Relaxed structures from a DFT study of an In vacancy near the interface of pseudomorphic In0.5Ga0.5As on InP(001)

They can include metastable forms and reference structures, such as a clean host or a free molecule. Learned potentials proposed many of the starting structures, and made any amorphous part.

A periodic cell (As56Ga24In71P40, charge -2, net moment 1 μB), relaxed in r2SCAN:
191
Lattice="11.8138 0 0 0 11.8138 0 0 0 35.5036" pbc="T T T"
As 4.373 1.571 0.786
As 10.281 1.567 0.789
As 1.529 4.343 0.789
As 7.438 4.339 0.786
As 4.373 7.475 0.786
As 10.28 7.478 0.786
As 1.53 10.246 0.786
As 7.437 10.249 0.786
In 5.908 0.006 2.247
In 5.903 5.905 2.246
Ga 2.95 2.953 2.276
Ga 8.861 2.957 2.276
In 11.812 5.913 2.251
Ga 2.95 8.859 2.274
Ga 8.861 8.865 2.274
In -0.001 11.811 2.251
As 1.599 1.464 3.718
As 7.512 1.465 3.717
As 4.298 4.446 3.717
As 10.212 4.447 3.718
As 1.597 7.379 3.725
As 7.509 7.372 3.711
As 10.213 10.347 3.724
As 4.302 10.353 3.712
Ga 8.873 0.011 5.215
In -0.001 2.955 5.202
In 5.905 2.956 5.192
Ga 2.937 5.901 5.215
Ga 8.86 5.915 5.21
In 5.905 8.862 5.183
In 11.812 8.863 5.22
Ga 2.95 11.81 5.212
As 4.313 1.472 6.65
As 7.498 4.439 6.648
As 4.31 7.388 6.644
As 7.501 10.338 6.644
As 10.223 1.482 6.668
As 1.586 4.431 6.668
As 10.235 7.359 6.677
As 1.575 10.367 6.679
In 5.912 0.005 8.136
In 5.901 5.907 8.133
Ga 2.93 8.851 8.124
Ga 8.88 8.873 8.122
In 0.044 0.095 8.219
Ga 2.918 2.913 8.157
Ga 8.897 3.006 8.16
In 11.759 5.815 8.219
As 7.517 1.481 9.564
As 4.3 4.429 9.565
As 1.593 7.355 9.575
As 7.52 7.383 9.565
As 4.292 10.341 9.566
As 10.218 10.365 9.577
As 1.498 1.659 9.725
As 10.325 4.242 9.73
Ga 2.909 0.066 11.005
In 5.908 2.953 11.02
Ga 8.909 5.838 10.994
In 0.001 8.86 11.02
In 5.906 8.861 11.041
Ga 8.945 0.101 11.099
Ga 2.869 5.807 11.097
As 10.429 1.729 12.213
As 1.39 4.173 12.211
As 4.32 1.47 12.491
As 7.498 4.437 12.488
As 10.24 7.341 12.474
As 4.294 7.358 12.462
As 1.574 10.377 12.478
As 7.52 10.361 12.462
In 11.732 0.128 13.831
Ga 8.942 2.876 13.807
Ga 2.874 3.03 13.809
In 0.079 5.775 13.827
Ga 2.939 8.861 13.892
Ga 8.876 8.856 13.891
In 5.899 5.909 13.953
In 5.918 11.809 13.955
As 1.6 1.51 15.349
As 10.215 4.394 15.349
As 1.582 7.37 15.342
As 10.232 10.345 15.345
As 7.533 1.512 15.37
As 4.284 4.393 15.37
As 7.515 7.413 15.389
As 4.3 10.305 15.389
Ga 2.934 0.012 16.786
In 0.001 2.952 16.84
In 5.908 2.952 16.844
Ga 2.952 5.908 16.791
Ga 8.88 5.893 16.786
In 0.001 8.858 16.819
Ga 8.863 11.81 16.792
In 5.907 8.859 16.876
As 4.364 1.379 18.293
As 10.276 1.378 18.297
As 1.538 4.527 18.297
As 7.45 4.526 18.293
As 4.362 7.281 18.306
As 10.278 7.293 18.288
As 1.537 10.424 18.287
As 7.452 10.438 18.306
In 2.954 2.954 19.844
In 8.861 2.951 19.844
In 2.95 8.862 19.849
In 8.864 8.857 19.849
In 5.904 0.004 19.897
In 0.001 5.911 19.89
In 5.911 5.902 19.896
In 0 11.807 19.89
P 1.47 1.496 21.364
P 7.377 1.5 21.37
P 4.437 4.406 21.37
P 10.344 4.41 21.364
P 1.47 7.406 21.371
P 7.378 7.404 21.369
P 4.436 10.315 21.369
P 10.344 10.313 21.371
In 2.952 0.001 22.822
In 8.86 0 22.822
In 2.954 5.906 22.822
In 8.862 5.905 22.822
In 0 2.953 22.857
In 5.907 2.953 22.864
In 0 8.86 22.865
In 5.907 8.86 22.862
P 4.424 1.469 24.333
P 10.332 1.47 24.331
P 1.482 4.436 24.33
P 7.39 4.438 24.334
P 4.424 7.376 24.332
P 10.331 7.375 24.334
P 1.482 10.345 24.334
P 7.389 10.345 24.332
In -0.001 0.001 25.809
In 5.907 0 25.809
In 2.953 2.954 25.809
In 8.861 2.953 25.809
In 0 5.905 25.809
In 5.907 5.907 25.809
In 2.953 8.86 25.809
In 8.86 8.86 25.809
P 1.474 1.477 27.294
P 7.382 1.477 27.294
P 4.431 4.431 27.294
P 10.338 4.43 27.294
P 1.475 7.383 27.294
P 7.382 7.384 27.294
P 4.431 10.337 27.294
P 10.338 10.338 27.294
In 2.953 0 28.776
In 8.86 0 28.776
In 0 2.954 28.776
In 5.906 2.954 28.775
In 2.953 5.907 28.776
In 8.86 5.907 28.776
In 0 8.861 28.775
In 5.906 8.861 28.776
P 4.424 1.485 30.255
P 10.331 1.485 30.256
P 1.481 4.423 30.256
P 7.388 4.423 30.255
P 4.424 7.392 30.255
P 10.331 7.392 30.255
P 1.481 10.33 30.255
P 7.388 10.33 30.255
In 0 0.001 31.723
In 5.906 0 31.722
In 5.906 5.908 31.722
In 11.813 5.907 31.723
In 2.952 2.954 31.763
In 8.86 2.955 31.763
In 2.953 8.861 31.763
In 8.86 8.861 31.763
P 1.47 1.456 33.22
P 7.377 1.455 33.218
P 4.435 4.454 33.218
P 10.342 4.454 33.22
P 1.47 7.361 33.218
P 7.376 7.362 33.219
P 4.435 10.361 33.219
P 10.342 10.361 33.218
In 2.953 0.001 34.74
In 8.86 0.003 34.739
In 5.906 2.954 34.687
In 11.812 2.955 34.691
In 2.952 5.907 34.739
In 8.859 5.908 34.74
In -0.001 8.861 34.687
In 5.906 8.861 34.688

A periodic cell (As56Ga24In71P40, charge +1), relaxed in r2SCAN:
191
Lattice="11.8138 0 0 0 11.8138 0 0 0 35.5036" pbc="T T T"
As 4.351 1.575 0.776
As 10.253 1.566 0.788
As 1.513 4.343 0.781
As 7.419 4.334 0.774
As 4.354 7.48 0.785
As 10.264 7.474 0.776
As 1.513 10.244 0.775
As 7.42 10.243 0.783
In 5.879 0.002 2.207
Ga 2.933 2.961 2.246
In 5.889 5.903 2.209
In 11.794 5.911 2.217
Ga 2.93 8.869 2.25
Ga 8.842 8.852 2.245
In 11.786 11.8 2.212
Ga 8.823 2.947 2.253
As 1.574 1.462 3.687
As 7.46 1.46 3.717
As 10.18 4.446 3.696
As 4.287 4.453 3.708
As 1.579 7.379 3.71
As 7.49 7.36 3.702
As 10.188 10.336 3.709
As 4.278 10.366 3.708
In 11.774 2.941 5.13
In 5.888 8.864 5.134
Ga 2.921 0.023 5.17
In 5.858 2.951 5.181
Ga 2.945 5.93 5.169
Ga 8.837 5.898 5.176
In 11.786 8.851 5.178
Ga 8.816 11.792 5.159
As 10.182 1.454 6.605
As 1.555 4.438 6.593
As 4.308 7.404 6.644
As 7.464 10.325 6.64
As 1.554 10.378 6.639
As 4.24 1.494 6.683
As 7.481 4.419 6.655
As 10.204 7.347 6.663
Ga 8.82 2.885 8.079
Ga 2.838 2.994 8.108
In 11.803 5.849 8.118
In 5.907 5.923 8.111
Ga 8.827 8.833 8.088
Ga 2.951 8.928 8.062
In 5.862 11.809 8.095
In 11.732 11.807 8.116
As 1.541 7.458 9.508
As 7.439 1.476 9.569
As 1.402 1.57 9.64
As 10.24 4.288 9.595
As 4.277 4.411 9.575
As 7.525 7.358 9.598
As 10.191 10.28 9.568
As 4.254 10.391 9.596
Ga 3.214 6.241 10.746
In 5.943 8.926 11.016
Ga 8.838 11.798 10.962
Ga 2.886 0.084 11.082
In 5.875 2.949 11.092
As 11.787 3.056 11.123
Ga 8.937 5.893 11.076
In 11.767 8.836 11.101
As 10.274 1.508 12.351
As 7.512 4.44 12.482
As 4.36 7.415 12.511
As 1.574 10.352 12.491
As 7.541 10.361 12.512
As 4.162 1.613 12.555
As 10.438 7.149 12.583
In 0.518 5.374 13.795
Ga 8.925 2.992 13.909
Ga 8.96 8.772 13.905
Ga 2.927 8.87 13.949
In 0.029 0.054 13.964
In 5.86 0.055 13.954
Ga 2.708 3.193 13.995
In 5.932 5.883 13.994
As 7.547 1.507 15.35
As 10.327 4.419 15.336
As 1.6 7.326 15.329
As 1.593 1.528 15.449
As 4.309 4.424 15.431
As 7.537 7.413 15.392
As 4.319 10.31 15.392
As 10.235 10.318 15.358
Ga 8.928 5.905 16.789
In 0.024 8.823 16.835
Ga 2.973 11.805 16.845
Ga 8.867 11.802 16.818
In 5.947 2.945 16.887
Ga 2.986 5.956 16.855
In 5.929 8.865 16.903
In 11.779 2.942 16.951
As 10.256 1.348 18.339
As 4.389 1.381 18.306
As 1.559 4.537 18.308
As 7.496 4.535 18.283
As 4.397 7.303 18.34
As 10.298 7.287 18.298
As 1.55 10.403 18.29
As 7.464 10.439 18.315
In 5.919 0.001 19.932
In 2.966 2.96 19.872
In 8.861 2.951 19.888
In 0.021 5.905 19.924
In 5.943 5.897 19.919
In 2.965 8.864 19.894
In 8.88 8.854 19.874
In 0.016 11.785 19.919
P 1.482 1.49 21.361
P 7.382 1.499 21.387
P 4.458 4.406 21.37
P 10.355 4.409 21.372
P 1.48 7.406 21.383
P 7.396 7.403 21.375
P 4.448 10.32 21.383
P 10.355 10.305 21.381
In 2.958 0.003 22.846
In 2.967 5.902 22.839
In 8.873 5.902 22.846
In 8.87 11.809 22.844
In 0.01 2.946 22.872
In 5.91 2.951 22.891
In 0.007 8.854 22.892
In 5.917 8.855 22.881
P 4.426 1.469 24.343
P 10.339 1.468 24.334
P 1.49 4.433 24.33
P 7.395 4.438 24.338
P 4.431 7.374 24.336
P 10.337 7.372 24.344
P 1.488 10.345 24.339
P 7.395 10.342 24.337
In 8.864 2.949 25.818
In 2.953 2.952 25.822
In 0.006 5.899 25.818
In 5.91 5.904 25.821
In 2.956 8.857 25.818
In 8.862 8.856 25.822
In 0.002 11.811 25.82
In 5.909 11.809 25.82
P 1.473 1.476 27.298
P 7.381 1.475 27.295
P 4.43 4.43 27.297
P 10.339 4.428 27.296
P 1.475 7.381 27.295
P 7.381 7.382 27.298
P 4.43 10.336 27.297
P 10.338 10.336 27.297
In 5.903 2.95 28.775
In 11.809 2.95 28.776
In 2.95 5.905 28.777
In 8.857 5.903 28.776
In 5.902 8.857 28.776
In 11.81 8.856 28.775
In 2.949 11.811 28.776
In 8.856 11.81 28.776
P 4.416 1.484 30.256
P 10.323 1.483 30.255
P 1.475 4.421 30.254
P 7.382 4.421 30.255
P 4.418 7.391 30.256
P 10.325 7.389 30.256
P 1.475 10.328 30.255
P 7.382 10.328 30.255
In 5.897 5.905 31.712
In 11.804 5.902 31.712
In 5.896 11.81 31.711
In 11.803 11.811 31.712
In 8.85 2.95 31.752
In 2.941 2.952 31.753
In 2.944 8.859 31.752
In 8.85 8.857 31.752
P 1.453 1.455 33.218
P 7.364 1.451 33.215
P 10.331 4.45 33.217
P 4.421 4.455 33.216
P 1.458 7.36 33.214
P 7.364 7.359 33.218
P 4.423 10.36 33.218
P 10.329 10.36 33.216
In 2.935 0.001 34.717
In 11.794 2.949 34.675
In 5.889 2.951 34.662
In 2.939 5.909 34.719
In 8.846 5.902 34.717
In 5.891 8.858 34.669
In 11.798 8.857 34.663
In 8.842 11.809 34.719

A periodic cell (As56Ga24In71P40, charge +2, net moment 1 μB), relaxed in r2SCAN:
191
Lattice="11.8138 0 0 0 11.8138 0 0 0 35.5036" pbc="T T T"
As 4.376 1.574 0.797
As 10.282 1.562 0.81
As 1.535 4.35 0.811
As 7.441 4.337 0.798
As 4.374 7.478 0.806
As 10.282 7.482 0.795
As 1.534 10.243 0.796
As 7.443 10.248 0.807
In 5.908 0.009 2.239
In -0.001 5.925 2.245
In 5.907 5.902 2.239
In 0.001 11.799 2.244
Ga 2.954 2.952 2.274
Ga 8.861 2.956 2.274
Ga 2.948 8.863 2.276
Ga 8.866 8.86 2.276
As 1.597 1.459 3.721
As 7.513 1.459 3.738
As 4.305 4.45 3.736
As 10.22 4.449 3.721
As 7.519 7.358 3.726
As 4.298 10.365 3.725
As 1.596 7.39 3.752
As 10.222 10.334 3.751
Ga 2.94 0.009 5.208
In 0.002 2.955 5.18
In 5.908 2.954 5.194
Ga 2.941 5.908 5.212
Ga 8.875 5.899 5.209
In 5.907 8.861 5.155
Ga 8.876 11.812 5.212
In -0.001 8.861 5.252
As 4.311 7.403 6.638
As 7.507 10.318 6.639
As 4.299 1.477 6.663
As 10.229 1.491 6.666
As 1.589 4.418 6.667
As 7.519 4.429 6.663
As 10.245 7.321 6.716
As 1.573 10.4 6.716
In 5.92 5.928 8.096
Ga 2.93 8.857 8.113
Ga 8.884 8.859 8.113
In 5.897 11.791 8.096
In 0.02 0.133 8.245
Ga 8.874 2.949 8.158
Ga 2.942 2.957 8.157
In 11.794 5.772 8.246
As 7.476 1.46 9.545
As 4.341 4.448 9.543
As 1.596 7.357 9.567
As 7.522 7.382 9.555
As 4.293 10.338 9.553
As 10.22 10.363 9.567
As 1.546 1.692 9.766
As 10.271 4.215 9.769
Ga 2.941 0.053 11.014
Ga 8.893 0.066 11.042
In 5.905 2.952 11.017
Ga 2.918 5.833 11.042
Ga 8.872 5.854 11.015
In 0.002 8.859 11.013
In 5.905 8.859 11.021
As 10.323 1.728 12.189
As 1.483 4.175 12.186
As 4.352 1.447 12.486
As 7.46 4.46 12.483
As 10.234 7.348 12.453
As 4.294 7.367 12.452
As 7.516 10.35 12.453
As 1.579 10.375 12.453
In 11.776 0.15 13.803
Ga 8.892 2.938 13.824
Ga 2.917 2.969 13.822
In 0.033 5.754 13.802
Ga 2.931 8.856 13.892
Ga 8.879 8.861 13.895
In 5.883 5.932 13.972
In 5.93 11.786 13.973
As 1.596 1.52 15.342
As 10.215 4.386 15.342
As 1.575 7.339 15.296
As 10.234 10.38 15.297
As 7.535 1.51 15.351
As 4.275 4.399 15.35
As 7.515 7.426 15.379
As 4.294 10.293 15.377
Ga 8.873 0.008 16.802
In 5.903 2.953 16.845
Ga 2.934 5.896 16.802
Ga 8.876 5.906 16.797
In 11.809 8.858 16.788
Ga 2.932 11.812 16.796
In 11.812 2.952 16.865
In 5.903 8.859 16.895
As 4.361 1.378 18.269
As 10.278 1.379 18.293
As 1.53 4.526 18.294
As 7.446 4.527 18.27
As 4.354 7.275 18.286
As 10.28 7.308 18.262
As 1.528 10.41 18.261
As 7.454 10.445 18.286
In 5.902 0.007 19.909
In 2.953 2.951 19.863
In 8.856 2.954 19.862
In 5.905 5.899 19.909
In 11.809 5.923 19.905
In 2.946 8.858 19.863
In 8.861 8.862 19.862
In -0.001 11.796 19.904
P 1.47 1.488 21.35
P 7.373 1.502 21.359
P 4.436 4.404 21.359
P 10.339 4.417 21.351
P 1.467 7.409 21.363
P 7.375 7.404 21.352
P 4.434 10.315 21.352
P 10.342 10.311 21.362
In 2.952 -0.001 22.836
In 8.858 0.001 22.835
In 2.952 5.907 22.836
In 8.857 5.908 22.836
In 5.905 2.954 22.88
In 11.812 2.953 22.862
In 5.905 8.861 22.87
In 11.812 8.861 22.881
P 4.423 1.468 24.328
P 10.331 1.473 24.322
P 1.479 4.435 24.322
P 7.388 4.439 24.329
P 4.424 7.377 24.325
P 10.329 7.376 24.329
P 1.482 10.346 24.329
P 7.386 10.344 24.325
In 5.906 0 25.819
In 11.813 0.004 25.817
In 2.951 2.954 25.817
In 8.861 2.955 25.817
In -0.001 5.906 25.817
In 5.905 5.91 25.819
In 2.953 8.861 25.818
In 8.858 8.862 25.819
P 1.474 1.479 27.294
P 7.382 1.478 27.293
P 4.43 4.432 27.293
P 10.338 4.431 27.294
P 1.474 7.384 27.293
P 7.381 7.385 27.295
P 4.431 10.338 27.294
P 10.338 10.34 27.293
In 2.953 0.002 28.78
In 8.861 0.002 28.78
In 0 2.956 28.779
In 5.907 2.956 28.78
In 2.953 5.908 28.78
In 8.86 5.909 28.78
In 0 8.863 28.78
In 5.907 8.863 28.78
P 4.424 1.487 30.261
P 10.332 1.487 30.26
P 1.482 4.424 30.261
P 7.39 4.425 30.261
P 4.425 7.394 30.259
P 10.332 7.393 30.261
P 1.482 10.333 30.262
P 7.389 10.332 30.26
In 0.001 0.005 31.723
In 5.907 0.002 31.722
In 0 5.907 31.723
In 5.907 5.911 31.722
In 2.953 2.956 31.762
In 8.861 2.956 31.762
In 2.954 8.863 31.761
In 8.86 8.863 31.761
P 1.47 1.46 33.235
P 7.379 1.455 33.229
P 4.437 4.457 33.228
P 10.346 4.453 33.234
P 1.472 7.362 33.228
P 7.377 7.365 33.232
P 4.439 10.361 33.231
P 10.343 10.364 33.227
In 2.955 0.001 34.734
In 8.861 0.002 34.734
In 0 2.956 34.695
In 5.907 2.956 34.679
In 2.954 5.909 34.734
In 8.86 5.909 34.734
In 0 8.863 34.677
In 5.907 8.863 34.689

A periodic cell (As56Ga24In71P40, charge +3), relaxed in r2SCAN:
191
Lattice="11.8138 0 0 0 11.8138 0 0 0 35.5036" pbc="T T T"
As 4.373 1.57 0.799
As 10.281 1.556 0.813
As 1.535 4.347 0.813
As 7.439 4.332 0.799
As 4.372 7.473 0.808
As 10.28 7.478 0.795
As 1.533 10.237 0.797
As 7.442 10.242 0.809
In 5.904 0.005 2.239
In 5.904 5.898 2.24
In 11.809 5.924 2.246
In -0.001 11.793 2.247
Ga 2.951 2.949 2.277
Ga 8.858 2.953 2.275
Ga 2.945 8.859 2.279
Ga 8.864 8.855 2.278
As 1.596 1.452 3.721
As 7.513 1.451 3.736
As 4.305 4.445 3.738
As 10.22 4.444 3.72
As 7.52 7.35 3.728
As 4.299 10.357 3.726
As 1.596 7.382 3.755
As 10.224 10.321 3.755
Ga 2.938 0.004 5.206
In 5.909 2.947 5.19
In 11.812 2.949 5.178
Ga 2.94 5.904 5.214
Ga 8.877 5.892 5.212
In 5.906 8.854 5.156
Ga 8.874 11.803 5.208
In -0.001 8.851 5.261
As 4.309 7.398 6.64
As 7.511 10.306 6.638
As 4.302 1.468 6.658
As 10.225 1.484 6.662
As 1.59 4.407 6.666
As 7.515 4.426 6.662
As 10.247 7.303 6.73
As 1.574 10.396 6.719
Ga 2.952 2.953 8.149
In 5.919 5.928 8.097
Ga 2.929 8.854 8.116
Ga 8.888 8.854 8.116
In 5.894 11.777 8.088
In 0.015 0.134 8.245
Ga 8.86 2.933 8.151
In 11.807 5.753 8.257
As 7.462 1.453 9.54
As 4.34 4.445 9.542
As 1.593 7.353 9.574
As 7.524 7.377 9.554
As 4.293 10.332 9.554
As 10.221 10.363 9.57
As 1.558 1.69 9.759
As 10.248 4.197 9.773
Ga 2.947 0.051 11.015
Ga 8.889 0.073 11.03
In 5.902 2.951 11.015
Ga 2.922 5.832 11.039
Ga 8.864 5.851 11.026
In 0 8.86 11.014
In 5.91 8.857 11.022
As 10.304 1.757 12.179
As 1.489 4.169 12.185
As 4.353 1.448 12.488
As 7.444 4.466 12.489
As 10.234 7.347 12.454
As 4.289 7.373 12.452
As 1.576 10.379 12.451
As 7.519 10.357 12.452
In 11.783 0.172 13.785
Ga 2.922 2.974 13.823
Ga 8.88 2.958 13.825
In 0.03 5.754 13.8
Ga 2.927 8.862 13.891
Ga 8.88 8.869 13.893
In 5.876 5.946 13.975
In 5.931 11.789 13.971
As 1.597 1.53 15.341
As 7.537 1.515 15.347
As 10.215 4.391 15.344
As 1.575 7.339 15.293
As 10.236 10.397 15.285
As 4.276 4.406 15.352
As 7.518 7.434 15.38
As 4.294 10.297 15.376
Ga 2.931 0.006 16.791
Ga 8.876 0.021 16.801
In 5.905 2.963 16.843
Ga 2.933 5.903 16.805
Ga 8.877 5.915 16.797
In 11.805 8.869 16.776
In -0.001 2.958 16.865
In 5.903 8.868 16.893
As 4.367 1.382 18.263
As 10.284 1.384 18.293
As 1.533 4.529 18.293
As 7.451 4.53 18.268
As 4.358 7.279 18.284
As 10.284 7.315 18.258
As 1.53 10.411 18.253
As 7.458 10.45 18.28
In 5.904 0.013 19.909
In 2.956 2.956 19.864
In 8.86 2.959 19.864
In 5.906 5.902 19.91
In 11.811 5.93 19.905
In 2.947 8.865 19.861
In 8.863 8.869 19.862
In 0.002 11.797 19.905
P 1.475 1.488 21.346
P 10.345 4.421 21.349
P 7.38 7.406 21.348
P 4.439 10.318 21.348
P 7.378 1.505 21.356
P 4.44 4.406 21.358
P 1.472 7.412 21.36
P 10.346 10.313 21.361
In 2.956 0 22.838
In 8.861 0.003 22.837
In 2.954 5.91 22.837
In 8.86 5.912 22.837
In 0.001 2.955 22.862
In 5.908 2.955 22.882
In 0.001 8.863 22.883
In 5.907 8.863 22.87
P 4.426 1.47 24.327
P 10.335 1.475 24.32
P 1.483 4.436 24.32
P 7.391 4.441 24.327
P 4.427 7.379 24.323
P 10.332 7.378 24.328
P 1.485 10.347 24.327
P 7.389 10.345 24.323
In 0.001 0.005 25.819
In 5.908 0 25.821
In 2.953 2.956 25.819
In 8.862 2.956 25.819
In 0 5.906 25.819
In 5.907 5.911 25.821
In 2.955 8.862 25.82
In 8.86 8.863 25.821
P 1.475 1.48 27.293
P 7.383 1.479 27.292
P 4.431 4.433 27.292
P 10.339 4.432 27.293
P 1.475 7.385 27.291
P 7.383 7.387 27.294
P 4.432 10.339 27.293
P 10.339 10.341 27.291
In 2.952 0.003 28.783
In 8.86 0.002 28.783
In 5.906 2.956 28.782
In 11.813 2.956 28.782
In 2.951 5.908 28.783
In 8.86 5.909 28.784
In -0.001 8.863 28.782
In 5.906 8.863 28.783
P 4.423 1.486 30.261
P 10.331 1.487 30.261
P 1.481 4.424 30.261
P 7.389 4.425 30.262
P 4.424 7.393 30.259
P 10.331 7.393 30.261
P 1.482 10.333 30.262
P 7.388 10.332 30.26
In 5.904 0.002 31.725
In 11.812 0.005 31.727
In 5.905 5.91 31.724
In 11.811 5.907 31.726
In 2.95 2.955 31.765
In 8.859 2.955 31.766
In 2.952 8.862 31.764
In 8.858 8.862 31.764
P 1.469 1.458 33.237
P 7.377 1.453 33.231
P 4.435 4.455 33.228
P 10.344 4.45 33.235
P 1.471 7.361 33.228
P 7.375 7.363 33.232
P 4.437 10.359 33.232
P 10.341 10.362 33.228
In 8.858 0 34.738
In 5.902 2.954 34.681
In 11.811 2.955 34.699
In 2.951 5.907 34.736
In 8.856 5.906 34.735
In 5.904 8.861 34.692
In 11.811 8.861 34.679
In 2.951 11.812 34.737

A periodic cell (As56Ga24In71P40, charge -2, net moment 1 μB), relaxed in r2SCAN:
191
Lattice="11.8138 0 0 0 11.8138 0 0 0 35.5036" pbc="T T T"
As 4.369 1.581 0.785
As 10.275 1.579 0.788
As 1.523 4.356 0.789
As 7.433 4.35 0.785
As 4.366 7.487 0.787
As 10.275 7.489 0.785
As 1.525 10.257 0.784
As 7.431 10.261 0.785
In 5.902 0.018 2.248
In 11.807 0.009 2.248
In 5.898 5.917 2.244
Ga 2.946 2.967 2.273
Ga 8.857 2.971 2.277
In 11.806 5.927 2.253
Ga 2.944 8.873 2.276
Ga 8.856 8.879 2.272
As 1.597 1.475 3.714
As 7.504 1.48 3.719
As 4.29 4.46 3.716
As 10.211 4.457 3.719
As 1.589 7.397 3.728
As 7.504 7.385 3.706
As 4.295 10.367 3.716
As 10.206 10.364 3.723
Ga 2.942 0.013 5.216
Ga 8.868 0.029 5.216
In 0.002 2.964 5.201
In 5.897 2.973 5.192
Ga 2.93 5.917 5.215
Ga 8.855 5.929 5.205
In 5.903 8.875 5.18
In 11.805 8.887 5.223
As 7.495 4.452 6.639
As 4.302 7.405 6.641
As 7.493 10.356 6.641
As 4.306 1.486 6.66
As 10.21 1.511 6.668
As 1.571 4.457 6.67
As 10.23 7.376 6.667
As 1.567 10.393 6.694
In 5.915 0.022 8.144
Ga 2.935 2.971 8.146
In 5.907 5.928 8.117
Ga 2.921 8.86 8.128
Ga 8.87 8.881 8.11
In 11.809 0.104 8.221
Ga 8.908 3.056 8.173
In 11.716 5.822 8.226
As 7.538 1.487 9.559
As 4.327 4.439 9.566
As 1.591 7.347 9.564
As 7.519 7.394 9.557
As 4.295 10.345 9.567
As 10.213 10.352 9.586
As 1.566 1.61 9.701
As 10.371 4.209 9.758
Ga 8.927 5.823 10.936
In 5.927 2.944 11.019
In 0.012 8.849 11.021
In 5.909 8.855 11.037
Ga 2.942 0.033 11.05
Ga 8.945 0.089 11.105
Ga 2.881 5.808 11.083
As 10.447 1.688 12.222
As 1.424 4.144 12.189
As 4.349 1.458 12.501
As 7.521 4.434 12.469
As 4.305 7.343 12.459
As 10.239 7.323 12.453
As 7.526 10.343 12.464
As 1.577 10.357 12.495
In 11.726 0.099 13.848
Ga 8.954 2.866 13.79
Ga 2.889 3.005 13.807
In 0.069 5.744 13.794
In 5.913 5.886 13.941
Ga 2.948 8.836 13.891
Ga 8.886 8.832 13.884
In 5.934 11.786 13.965
As 1.608 1.489 15.347
As 10.224 4.372 15.342
As 1.584 7.334 15.322
As 7.549 1.5 15.364
As 4.294 4.376 15.363
As 7.521 7.394 15.383
As 4.305 10.284 15.39
As 10.235 10.312 15.354
In 0.011 2.934 16.836
In 5.917 2.933 16.838
Ga 2.957 5.887 16.783
Ga 8.887 5.876 16.778
In 0.01 8.823 16.813
Ga 2.941 11.809 16.784
Ga 8.871 11.793 16.789
In 5.916 8.84 16.873
As 4.371 1.363 18.29
As 10.284 1.364 18.293
As 1.544 4.511 18.294
As 7.456 4.51 18.286
As 4.365 7.264 18.299
As 10.282 7.271 18.287
As 1.541 10.403 18.278
As 7.457 10.423 18.303
In 2.96 2.94 19.84
In 8.867 2.937 19.839
In 2.956 8.848 19.844
In 8.87 8.842 19.844
In 0.007 5.894 19.89
In 5.916 5.887 19.89
In 0.006 11.789 19.883
In 5.909 11.803 19.894
P 1.474 1.482 21.358
P 7.381 1.489 21.366
P 4.441 4.394 21.366
P 10.347 4.397 21.362
P 1.474 7.395 21.367
P 7.381 7.392 21.364
P 4.438 10.303 21.366
P 10.348 10.301 21.366
In 2.958 5.896 22.818
In 8.865 5.895 22.818
In 2.956 11.804 22.819
In 8.865 11.803 22.817
In 0.004 2.94 22.853
In 5.911 2.943 22.861
In 0.004 8.85 22.861
In 5.911 8.849 22.858
P 4.426 1.461 24.33
P 10.333 1.462 24.328
P 1.483 4.428 24.326
P 7.391 4.431 24.331
P 4.426 7.369 24.329
P 10.332 7.368 24.33
P 1.484 10.338 24.331
P 7.391 10.337 24.328
In 2.955 2.948 25.805
In 8.863 2.947 25.805
In 0.003 5.9 25.805
In 5.909 5.902 25.807
In 2.956 8.855 25.806
In 8.862 8.855 25.806
In 0.002 11.809 25.806
In 5.909 11.808 25.806
P 1.475 1.474 27.291
P 7.382 1.474 27.291
P 4.431 4.428 27.291
P 10.338 4.428 27.291
P 1.474 7.38 27.291
P 7.382 7.381 27.291
P 4.431 10.335 27.292
P 10.338 10.335 27.291
In 2.953 0 28.774
In 8.86 0 28.774
In 0 2.953 28.773
In 5.907 2.953 28.773
In 2.953 5.906 28.774
In 8.861 5.906 28.773
In 0 8.86 28.773
In 5.907 8.86 28.773
P 4.422 1.487 30.253
P 10.329 1.487 30.253
P 1.48 4.425 30.253
P 7.386 4.425 30.253
P 4.422 7.394 30.253
P 10.329 7.394 30.253
P 1.479 10.332 30.253
P 7.386 10.332 30.253
In 5.905 0.004 31.72
In 11.812 0.005 31.721
In 5.905 5.911 31.721
In 11.811 5.91 31.721
In 2.951 2.958 31.761
In 8.858 2.958 31.76
In 2.951 8.865 31.76
In 8.858 8.865 31.761
P 1.466 1.462 33.219
P 7.373 1.461 33.216
P 4.432 4.46 33.217
P 10.338 4.46 33.218
P 1.466 7.367 33.216
P 7.372 7.368 33.218
P 4.432 10.367 33.217
P 10.338 10.367 33.217
In 2.95 0.009 34.738
In 8.857 0.011 34.737
In 5.904 2.962 34.685
In 11.809 2.964 34.69
In 2.949 5.915 34.738
In 8.856 5.917 34.739
In 5.902 8.869 34.688
In 11.81 8.869 34.685
